With r2SCAN, we obtain for RbNaHfF6 in Cmcm, orthorhombic a formation energy from the elements of -3.64 eV atom⁻¹. Calculations on IrAu4Zn5 in Amm2, orthorhombic with r2SCAN yield a formation energy from the elements of -0.23 eV atom⁻¹. With r2SCAN, we obtain for BaY2NiO5 in Immm a formation energy from the elements of -3.06 eV atom⁻¹. With r2SCAN+D4, we obtain for HfGeTe4 in Cmc21 a formation energy from the elements of -0.53 eV atom⁻¹. Calculations on CaFeSbBr7 in P-1, triclinic with r2SCAN+rVV10 yield a formation energy from the elements of -1.11 eV atom⁻¹. With PBE, we obtain for TaIr in P4/mmm a formation energy from the elements of -0.60 eV atom⁻¹. Calculations on Cs2BaCaCl6 in Fm-3m, cubic with r2SCAN+rVV10 yield a formation energy from the elements of -2.66 eV atom⁻¹. Calculations on MoF3 (molybdenum trifluoride) in R-3c, rhombohedral with HSE06 yield a formation energy from the elements of -2.56 eV atom⁻¹. With PBE, we obtain for Li5SiN3 in C2221, orthorhombic a formation energy from the elements of -0.73 eV atom⁻¹. Calculations on TmPtSb in F-43m with PBE yield a formation energy from the elements of -1.21 eV atom⁻¹. With r2SCAN, we obtain for LuScNi2Sn in Pmmn, orthorhombic a formation energy from the elements of -0.57 eV atom⁻¹. Calculations on Fe8ZnC in C2/m, monoclinic with r2SCAN yield a formation energy from the elements of 0.08 eV atom⁻¹. Calculations on Ga2HfS4 in P3m1, trigonal with r2SCAN+rVV10 yield a formation energy from the elements of -1.21 eV atom⁻¹. Calculations on Na5Al4F17 in Imm2, orthorhombic with r2SCAN yield a formation energy from the elements of -3.55 eV atom⁻¹. Calculations on Cs4Ni3In5 in P-3m1, trigonal (ISPIN = 1) with r2SCAN yield a formation energy from the elements of -0.18 eV atom⁻¹. With PBE, we obtain for Y2Fe3Pt in R-3m, rhombohedral a formation energy from the elements of -0.40 eV atom⁻¹. With HSE06+D3, we obtain for TlSbSe2 in P21/m, monoclinic a formation energy from the elements of -0.36 eV atom⁻¹. With r2SCAN, we obtain for Mn2Co3 in I4/mmm, tetragonal a formation energy from the elements of -0.13 eV atom⁻¹. With PBE, we obtain for CeZnSi in P63/mmc, hexagonal a formation energy from the elements of -0.56 eV atom⁻¹. With PBE, we obtain for Dy3RuAl3Si2 in P-62m, hexagonal a formation energy from the elements of -0.75 eV atom⁻¹. With r2SCAN+rVV10, we obtain for Tl5ScO4 in P2/c, monoclinic a formation energy from the elements of -1.42 eV atom⁻¹. With r2SCAN, we obtain for FeRhPtGa in I-4m2, tetragonal a formation energy from the elements of -0.53 eV atom⁻¹. With r2SCAN+D4, we obtain for HP-Bi2O3 in P31c a formation energy from the elements of -1.30 eV atom⁻¹. Experimentally, Bi2O3 (P21/c) has a formation enthalpy of -573.9 kJ/mol. With r2SCAN, we obtain for AgPbBiFe2S6 in Imm2, orthorhombic a formation energy from the elements of -0.45 eV atom⁻¹.